Calculated properties

We ran r²SCAN+rVV10 on the etch step (*Ge)(*Si)(*SiH)GeF + HF(g) → (*Si)(*SiH)GeF2 + *GeH (HF breaking the Ge-Ge back bond) on Si0.5Ge0.5(100)-(2×1), with one H on each dimer atom (at the Ge that starts bonded to F at 1.77, Si at 2.40, Si at 2.47 and Ge at 2.44 Å, whose 2.44 Å bond breaks, 1.22 nm² cell) (remark: one random arrangement of the alloy) and found that its Ge-F distance at the transition state (a bond that the reaction forms) is 2.00 Å, its Ge-H distance at the transition state (a bond that the reaction forms) is 1.85 Å, its fluorine–hydrogen separation in the transition state for the bond that breaks is 1.14 Å, its scissile Ge–Ge bond length in the transition-state geometry is 2.98 Å and its transition-state imaginary frequency ν‡ (lower limit) is 663 cm⁻¹.